First-principles data

Crystal & Space group & Functional & Remark & ΔH$_{mix}$ relative to PbCd$_{4}$Te$_{5}$ (Imm2) and PbCd$_{4}$Se$_{5}$ (Imm2) [meV atom⁻¹] \\
\hline
Cd$_{4}$PbSeTe$_{4}$ & Imm2 & SCAN & doubtful: it includes the strain energy of another functional's geometry & 0.810 \\
PbCd4Te2Se3 & Cm & HSE06 & doubtful: it includes the strain energy of another functional's geometry & 1.53 \\